Simulation summary

| crystal | space group | experimental value | functional | result |
|---|---|---|---|---|
| CsK2RuO4 | P-1 | - | r2SCAN | calculated least direct gap 1.24 eV |
| Ba3PtS5 | P6_3/mcm | - | HSE06 | calculated least direct gap 0.99 eV |
| Na3CuC4 | R32 | - | r2SCAN | calculated least direct gap 3.45 eV |
| PbInHfF7 | Cm | - | HSE06 | calculated least direct gap 4.41 eV; density 6.07 g/cm³; energy above competing phases 49 meV/atom |
| LiInSi2O6 pyroxene | - | - | HSE06 | calculated least direct gap 5.82 eV; density 4.02 g/cm³; energy above competing phases 5 meV/atom |
| Sr2CrVO6 | Fm-3m | - | HSE06 | calculated least direct gap 2.24 eV; density 5.54 g/cm³ |
| Cs4LiCl5 | P4/m | - | HSE06 | calculated least direct gap 6.34 eV |
| PbSn(BO3)2 | R-3 | - | HSE06 | calculated least direct gap 5.53 eV |
| SrCa2FeTe4Cl | I4/mcm | - | PBE | calculated least direct gap 0.35 eV |
| rhombohedral BaTiO3 | R3m | BaTiO3 (tetragonal, P4mm): smallest direct gap = 3.05 eV (single crystal, 298 K, from k^2 extrapolation, optical absorption edge) | HSE06 | calculated least direct gap 4.33 eV |
| ordered Ba0.2Sr0.8S | Immm | - | r2SCANh | calculated least direct gap 3.52 eV; density 3.76 g/cm³; energy above competing phases 14 meV/atom |
| Na3VO2(HIO6)·5H2O | P-1 | - | HSE06 | calculated least direct gap 4.57 eV |